DFT results

rVV10 run on Ba2SeS2 (C2/m) (remark: doubtful: it includes the strain energy of another functional's geometry) finished: heat of formation = -1.76 eV atom⁻¹
DFT (PBEsol) run on TiVO3 (R3c) (remark: not the ground state) finished: largest on-site spin moment = 1.100 Bohr magnetons
mBJ run on LiSrP (P6_3/mmc), on the lattice of LiSrAs finished: onset energy of strong light absorption (abs. coeff. 10/μm) = 2.754 eV, reflectivity at 589 nm = 25.66 %, refractive index at 589 nm = 3.053, k (589 nm) = 0.033, refractive index at 193 nm = 1.332, k (193 nm) = 1.970
DFT (PBEsol) run on Pt7Cu (Fm-3m) finished: minimum optical phonon frequency ω_min at the Γ point (imaginary modes negative) = 86.92 cm^-1